Simulation summary

We ran r2SCAN meta-GGA on IrCu [Pm-3m] and found that its density ρ is 16.48 g/cm^3, its average nearest-neighbour interatomic distance is 2.558 Å, its lattice parameter along the a axis is 2.954 Å and its average of the 8 shortest interatomic distances from the Cu site is 2.558 Å.